Calculated properties

* Ag5ZnGa4 (C2/m): r²SCAN plasma frequency 6.42 eV, Fermi-surface rms average of vF 9.85 ×10⁵ m/s, bulk resistivity × electron mean free path 12.3 ×10⁻¹⁶ Ω m², minimum plasma frequency 5.89 eV, maximum plasma frequency 7.28 eV, product of bulk resistivity and mean free path (ρ0λ) along the optimal axis 9.97 ×10⁻¹⁶ Ω m²
* Pd5AgAu6 intermetallic (Cmmm): r²SCAN real part of the dielectric function at 633 nm -6.5, imaginary permittivity ε″ at 633 nm 16
* TiTaWIr intermetallic (F-43m): r²SCAN shear modulus μ 124 GPa, Young's modulus 320 GPa, Poisson's ratio 0.29, ρ 15.9 g/cm³, bulk modulus B 255 GPa, universal anisotropy index A^U 0.18
* potassium thallium bismuth chloride (KTl2BiCl6) (R3): r2SCAN+rVV10 density of states effective mass for electrons 1.3 m_e, effective density of states in the conduction band at 300 K 3.5e+19 per cm³, energy of the next conduction band above the lowest one 0.73 eV, hole effective mass 4.3 m_e, valence band DOS mass 5.1 m_e, effective density of states at the valence band edge at 300 K 2.9e+20 per cm³
* barium silver germanide (Ba2AgGe3) (Fddd): r²SCAN Ba 5d partial density of states at the Fermi level per eV per Ba atom 0.075, Ag 4d partial density of states at the Fermi level per eV per Ag atom 0.005, Ge 4s partial density of states at the Fermi level per eV per Ge atom 0.003, Ge 4p partial density of states at the Fermi level per eV per Ge atom 0.057
* NiGa5 intermetallic (I4/mcm): r²SCAN plasma frequency 5.02 eV, Fermi-surface rms average of vF 8.66 ×10⁵ m/s, bulk resistivity × electron mean free path 18.5 ×10⁻¹⁶ Ω m², minimum plasma frequency 3.74 eV, maximum plasma frequency 6.91 eV, product of bulk resistivity and mean free path (ρ0λ) along the optimal axis 11.0 ×10⁻¹⁶ Ω m²
* Y12Co5Ga intermetallic (Immm): r²SCAN EFG Vzz (Ga) 3.34 ×10²¹ V/m², asymmetry parameter η of the Ga EFG tensor 0.93, magnitude of the Ga quadrupole coupling constant 13.8 MHz, highest ν_NQR(Ga) 7.84 MHz
* La2CuIn7 intermetallic (P4mm): r²SCAN mean atoms-in-molecules (AIM) basin volume for La 26.5 Å³, mean atoms-in-molecules (AIM) basin volume for Cu 18.4 Å³, mean atoms-in-molecules (AIM) basin volume for In 26.7 Å³
* sodium cadmium indium oxide (Na2CdInO4) (P2/m): r²SCAN Curie temp. 217 K, MFA critical temperature Tc 322 K, Weiss temperature θW 322 K, bandwidth of spin-wave excitations 919 meV
* lithium niobium oxide (Li8Nb2O9) (P-1): r²SCAN valence-band separation Ev1 − Ev2 0.00 eV
* CaEu2I6 (P-31m): r2SCAN+rVV10 magnitude of the Eu quadrupole coupling constant 4.61 MHz, highest ν_NQR(Eu) 1.38 MHz, EFG Vzz (I) 15.2 ×10²¹ V/m², asymmetry parameter η of the I EFG tensor 0.98, magnitude of the I quadrupole coupling constant 253 MHz, highest ν_NQR(I) 67.3 MHz
* Mg4PtSn intermetallic (C2/c), Sn-119 Mossbauer data: r²SCAN Sn Mössbauer shift δ (w.r.t. CaSnO3 or SnO2) 2.13 mm/s, quadrupole splitting ΔEQ of Sn -0.84 mm/s, EFG Vzz (Sn) 8.88 ×10²¹ V/m², asymmetry parameter η of the Sn EFG tensor 0.96
* yttrium ruthenium gallium carbide (YRu2Ga2C) (P4/mmm): r²SCAN EFG Vzz (Ga) -2.29 ×10²¹ V/m², asymmetry parameter η of the Ga EFG tensor 0.00, magnitude of the Ga quadrupole coupling constant 9.46 MHz, highest ν_NQR(Ga) 4.73 MHz, EFG Vzz (C) 2.92 ×10²¹ V/m², asymmetry parameter η of the C EFG tensor 0.00
* lanthanum ruthenium germanide (La3RuGe) (Pm): r²SCAN density of electronic states at εF 0.63 per eV per atom
* MnHfF6 (R-3): r2SCAN+U elastic stiffness C11 27.8 GPa, elastic stiffness C12 -18.0 GPa, elastic stiffness C13 8.3 GPa, elastic stiffness C33 45.7 GPa, elastic stiffness C44 25.1 GPa, elastic stiffness C14 -13.3 GPa
* LaCu9Si4 (I4/mcm): r²SCAN product of resistivity and electron mean free path along the least favourable axis 35.7 ×10⁻¹⁶ Ω m²